CdZnO2 [I4_1/amd, no. 141], with the lattice vectors of MgZnO2; DFT (r2SCAN); mean distance to the nearest neighbour 2.000 Å; mean distance from the Cd site to its 6 nearest neighbours 2.180 Å
PdS [P4_2/mmc, no. 131], with the lattice vectors of PtS; DFT (PBEsol); mean distance to the nearest neighbour 2.306 Å; mean distance from the Pd site to its 4 nearest neighbours 2.306 Å
Zn2STe [R3m, no. 160], under uniaxial strain of -1.5% in the [0001] direction, other dimensions fixed; DFT (PBEsol); mean distance to the nearest neighbour 2.385 Å; shortest distance from Zn to its first shell of neighbours 2.291 Å; longest distance from Zn to its first shell of neighbours 2.603 Å
NbAs [I4_1md, no. 109], with the lattice vectors of NbP; DFT (PBEsol); mean distance to the nearest neighbour 2.521 Å; mean distance from the As site to its 6 nearest neighbours 2.522 Å
NbB [Cmcm, no. 63], with the lattice vectors of WB; DFT (PBEsol); mean distance to the nearest neighbour 2.081 Å; mean distance from the Nb site to its 7 nearest neighbours 2.353 Å
2H-SnS2, ε_biax = +1.5% in the (0001) plane, all other strains zero; PBE+D3(BJ); mean distance to the nearest neighbour 2.599 Å; shortest distance from Sn to its first shell of neighbours 2.599 Å; longest distance from Sn to its first shell of neighbours 2.599 Å
VB [Cmcm], on the lattice of NiB; DFT (PBEsol); mean distance to the nearest neighbour 1.932 Å; mean distance from the V site to its 7 nearest neighbours 2.139 Å
SnSi3 [P-4m2, no. 115], ε_biax = +1.5% in the (001) plane, all other strains zero; DFT (r2SCAN); mean distance to the nearest neighbour 2.464 Å; shortest distance from Si to its first shell of neighbours 2.424 Å; longest distance from Si to its first shell of neighbours 2.584 Å
BaAlGeH [P3m1, no. 156], ε_biax = +2% in the (0001) plane, all other strains zero; DFT (PBEsol); mean distance to the nearest neighbour 2.174 Å; shortest distance from Ge to its first shell of neighbours 2.586 Å; longest distance from Ge to its first shell of neighbours 2.586 Å
Ag [Fm-3m, no. 225], [001], [110] shear strain component = +4.5%; DFT (PBEsol); mean distance to the nearest neighbour 2.820 Å; shortest distance from Ag to its first shell of neighbours 2.820 Å; longest distance from Ag to its first shell of neighbours 2.911 Å
Nb2ZrC [P6_3/mmc, no. 194], with the lattice vectors of Nb2InC; DFT (PBEsol); mean distance to the nearest neighbour 2.386 Å; mean distance from the Zr site to its 12 nearest neighbours 3.083 Å
antifluorite Rb2Se [Fm-3m], +1.5% biaxial strain in the (001) plane, other dimensions held; DFT (r2SCAN); mean distance to the nearest neighbour 3.522 Å; shortest distance from Rb to its first shell of neighbours 3.522 Å; longest distance from Rb to its first shell of neighbours 3.522 Å
Y2O2S [P-3m1], on the lattice of La2O2S; DFT (PBEsol); mean distance to the nearest neighbour 2.432 Å; mean distance from the Y site to its 4 nearest neighbours 2.361 Å
VZrC2 [P-6m2, no. 187], with the lattice vectors of VTaC2; DFT (PBEsol); mean distance to the nearest neighbour 2.066 Å; mean distance from the Zr site to its 5 nearest neighbours 2.086 Å
CsCl-type YCu, with the lattice vectors of YAg; DFT (PBEsol); mean distance to the nearest neighbour 3.101 Å; mean distance from the Cu site to its 8 nearest neighbours 3.101 Å
rock-salt ScN, ε_biax = +2.25% in the (001) plane, all other strains zero; DFT (PBEsol); mean distance to the nearest neighbour 2.233 Å; shortest distance from N to its first shell of neighbours 2.233 Å; longest distance from N to its first shell of neighbours 2.283 Å
AgGaS2 [I-42d, no. 122], with the lattice vectors of AgInS2; DFT (PBEsol); mean distance to the nearest neighbour 2.437 Å; mean distance from the Ga site to its 4 nearest neighbours 2.376 Å
antifluorite Li2Se, under uniaxial strain of +2% in the [111] direction, other dimensions fixed; DFT (PBEsol); mean distance to the nearest neighbour 2.587 Å; shortest distance from Se to its first shell of neighbours 2.587 Å; longest distance from Se to its first shell of neighbours 2.621 Å
rutile SnO2 [P42/mnm], +4.5% biaxial strain in the (001) plane, other dimensions held; DFT (PBEsol); mean distance to the nearest neighbour 2.098 Å; shortest distance from Sn to its first shell of neighbours 2.098 Å; longest distance from Sn to its first shell of neighbours 2.180 Å
AgCNi3 [Pm-3m], on the lattice of MgCNi3; DFT (PBEsol); mean distance to the nearest neighbour 2.043 Å; mean distance from the Ag site to its 12 nearest neighbours 2.668 Å
NiAs-type SnCu, ε_biax = +2.4% in the (0001) plane, all other strains zero; DFT (PBEsol); mean distance to the nearest neighbour 2.611 Å; shortest distance from Sn to its first shell of neighbours 2.736 Å; longest distance from Sn to its first shell of neighbours 2.736 Å
TiGa2 [I4/mmm], on the lattice of TiAl2; DFT (r2SCAN); mean distance to the nearest neighbour 2.762 Å; mean distance from the Ga site to its 12 nearest neighbours 2.843 Å
AlBP2 [P-4m2, no. 115], ε_biax = -2.25% in the (110) plane, all other strains zero; DFT (PBEsol); mean distance to the nearest neighbour 2.077 Å; shortest distance from Al to its first shell of neighbours 2.277 Å; longest distance from Al to its first shell of neighbours 2.277 Å
LiTlO2 [I4_1/amd, no. 141], with the lattice vectors of LiScO2; DFT (r2SCAN); mean distance to the nearest neighbour 2.097 Å; mean distance from the Tl site to its 6 nearest neighbours 2.199 Å
NaInSe2 [R-3m], on the lattice of NaInS2; DFT (PBEsol); mean distance to the nearest neighbour 2.719 Å; mean distance from the Se site to its 6 nearest neighbours 2.752 Å
TaNbAg2 [P4/mmm, no. 123], with the lattice vectors of TaNbRu2; DFT (PBEsol); mean distance to the nearest neighbour 2.729 Å; mean distance from the Ag site to its 13 nearest neighbours 2.873 Å
MgO [Fm-3m], +2.4% biaxial strain in the (001) plane, other dimensions held; DFT (PBEsol); mean distance to the nearest neighbour 2.108 Å; shortest distance from Mg to its first shell of neighbours 2.108 Å; longest distance from Mg to its first shell of neighbours 2.159 Å
w-InN, ε_biax = +2.4% in the (0001) plane, all other strains zero; DFT (PBEsol); mean distance to the nearest neighbour 2.188 Å; shortest distance from In to its first shell of neighbours 2.188 Å; longest distance from In to its first shell of neighbours 2.191 Å
CaCN2 [R-3m, no. 166], under uniaxial strain of +4.5% in the [0001] direction, other dimensions fixed; DFT (PBEsol); mean distance to the nearest neighbour 1.554 Å; shortest distance from Ca to its first shell of neighbours 2.495 Å; longest distance from Ca to its first shell of neighbours 2.495 Å
Ba2InVO6 [Fm-3m, no. 225], with the lattice vectors of Ba2InTaO6; DFT (r2SCAN); mean distance to the nearest neighbour 2.161 Å; mean distance from the V site to its 6 nearest neighbours 1.928 Å
zinc-blende AlAs [F-43m, no. 216], under uniaxial strain of +1% in the [001] direction, other dimensions fixed; DFT (PBEsol); mean distance to the nearest neighbour 2.467 Å; shortest distance from Al to its first shell of neighbours 2.467 Å; longest distance from Al to its first shell of neighbours 2.467 Å
NiAl [P-6m2, no. 187], with the lattice vectors of AgAl; DFT (PBEsol); mean distance to the nearest neighbour 2.753 Å; mean distance from the Ni site to its 12 nearest neighbours 2.845 Å